- tetragonal BaMgAlSn2 in #119: SevenNet-0 (machine-learned potential) shear modulus (Hill average) 7.90 GPa, Young's modulus (Hill average) 21.76 GPa, elastic constant C11 53.64 GPa, elastic constant C12 23.48 GPa, elastic constant C13 28.33 GPa, elastic constant C33 26.93 GPa
- rhombohedral Hf2TaN2 in #160: DFT (r2SCAN) volume 13.3 Å³/atom